Simulation summary

compound	symmetry	system	method	result	observed
BeHg3S4	P-43m	-	BLYP	isotropic shear modulus μ (Hill approximation) 21.71 GPa; VRH Young's modulus 56.84 GPa; single-crystal elastic constant C11 68.51 GPa; single-crystal elastic constant C12 40.31 GPa; single-crystal elastic constant C44 28.99 GPa; VRH Poisson's ratio 0.309	-
NbC	P-6m2	-1.6% uniaxial strain along [0001]	BEEF-vdW	calculated band gap 0.00 eV	unstrained NbC (NaCl type, Fm-3m): band gap 0 eV (a metal, no gap)